1. gas-phase protonolysis of MeCpPtMe3 by CH<sub>3</sub>SH, giving Pt(CH<sub>3</sub>S)(CH<sub>3</sub>)<sub>3</sub> and MeCpH, MeCpH: 1-methylcyclopentadiene: ωB97X-D3(BJ) distance between the newly bonded Pt and S atoms in the first product 2.29 Å, Mayer bond order of the first product's new platinum–sulfur bond 0.94, Hirshfeld atomic charge of platinum in product 1 0.45 e, r_H–C (new bond in product 2) 1.11 Å, BO_Mayer(H–C) of the new bond in product 2 0.92